Computed values

When Cs4Ge5Si4 [I4mm] is calculated with DFT (r2SCAN), the calculated band gap is 1.9 eV.

We ran hybrid DFT (HSE06) on La2Cr2O3Se2 [I4/mmm] and found that its calculated band gap is 1.6 eV.